Simulation summary

[r2SCAN meta-GGA] Ni3In3Ga4 (Im-3m), (110) surface, slab: large: adsorption energy of COOH calculated with the r²SCAN functional = -1.18 eV, adsorption energy of HCOO calculated with the r²SCAN functional = -1.85 eV, r2SCAN adsorption energy difference (COOH minus HCOO) = 0.67 eV
[r2SCAN meta-GGA] Cu2FeS3 (Imm2), (010) surface, slab: large: adsorption energy of COOH calculated with the r²SCAN functional = -0.78 eV, adsorption energy of HCOO calculated with the r²SCAN functional = -1.12 eV, r2SCAN adsorption energy difference (COOH minus HCOO) = 0.34 eV